Simulation summary

## monoclinic Cd1 Pb1 S3 Se1 Sn2 (Cm)
DFT (r2SCAN) results
remark: doubtful: it includes the strain energy of another functional's geometry
ΔH_f: -0.53 eV/atom

## monoclinic Fe2 Ni2 Pt3 (C2/m)
hybrid DFT (HSE06) results
remark: doubtful
ΔH_f: -0.36 eV/atom

## rhombohedral Al1 Ga2 In4 P7 (R3m)
PET-MAD-S 1.6 (machine-learned potential) results
ΔH_f: -0.43 eV/atom

## monoclinic cobalt monogermanide (C2/m)
DFT (r2SCAN) results
ΔH_f: -0.06 eV/atom

## orthorhombic Al1 Ca3 N1 Sb2 (Immm)
revTPSS results
remark: doubtful: it includes the strain energy of another functional's geometry
ΔH_f: -0.93 eV/atom

## TaTiNb5Pd (Immm)
PET-OMat-S (machine-learned potential) results
ΔH_f: -0.05 eV/atom

## orthorhombic O5 Os4 (Cmcm)
r2SCAN+rVV10 results
ΔH_f: -0.23 eV/atom

## rhombohedral C1 I2 Sc2 (R-3m), C2/m starting geometry
RPA@r2SCAN results
ΔH_f: -1.20 eV/atom

## orthorhombic ordered Mo0.5W0.5NbSe4 (Pmm2)
rVV10 results
ΔH_f: -0.65 eV/atom

## trigonal Ca1 F6 In1 Na1 (P3)
DFT (PBEsol) results
ΔH_f: -3.05 eV/atom

## monoclinic Ag2 Hg1 S1 Se3 Sn1 (Cm)
PET-OMAD-S (machine-learned potential) results
ΔH_f: -0.21 eV/atom

## PtSe2 (P21/c)
vdW-DF2 results
remark: doubtful: it includes the strain energy of another functional's geometry
ΔH_f: -0.06 eV/atom

## hexagonal C3 Ge1 Nb4 (P6_3/mmc)
TM results
remark: doubtful: it includes the strain energy of another functional's geometry
ΔH_f: -0.68 eV/atom

## tetragonal La1 O1 S2 Sc1 (P4/nmm)
MACE-MPA-0 (machine-learned potential) results
ΔH_f: -2.52 eV/atom

## hexagonal Co2 Mg3 Y1 (P6/mmm)
optB86b-vdW results
ΔH_f: 0.12 eV/atom

## rhombohedral Cl6 Ni1 Zn1 (R-3)
SevenNet-0 (machine-learned potential) results
ΔH_f: -0.51 eV/atom